DFT results

In experiments on O3Tb2 (C-type cubic (bixbyite), Ia-3), the formation enthalpy is -1870 kJ/mol (298 K).
Q: What does DFT-r2SCAN give for A-type O₃Tb₂?
A: The E_form is -3.84 eV/atom.

Task: estimate the DFT-PBE result for MnO₃V [R3c].
Answer: E_form -1.95 eV/atom

Task: estimate the DFT-r2SCAN result for Al₈MgSc₄ [R3m].
Answer: E_form -0.35 eV/atom

Task: estimate the r2SCAN+U+rVV10 result for Br₆LiMnRu [P1̄].
Answer: E_form -0.95 eV/atom

Q: What does DFT-r2SCAN give for AuGaLiMn [F4̄3m]?
A: The E_form is -0.39 eV/atom.

Q: What does DFT-r2SCAN give for PtIn [P213]?
A: The E_form is -0.53 eV/atom.

Q: What does DFT-r2SCAN give for BiSbSr [P2₁/m]?
A: The E_form is -0.74 eV/atom.

Task: estimate the DFT-PBE result for BaBr₆Ca₂ [P3̄1m].
Answer: E_form -2.10 eV/atom

Q: What does r2SCAN+rVV10 give for F₆GeTl₂ [Fm3̄m]?
A: The E_form is -2.48 eV/atom.

Task: estimate the r2SCANh result for CsRu2Se3 [Cmcm].
Answer: E_form -0.65 eV/atom

Task: estimate the HSEsol result for AuLi₂Sb [F4̄3m].
Answer: E_form -0.60 eV/atom

When O3PbSi (alamosite, P2/c) is measured, the formation enthalpy is -273.83 kcal/mol.
Q: What does DFT-PBE give for O₃PbSi [Pna2₁]?
A: The E_form is -2.15 eV/atom.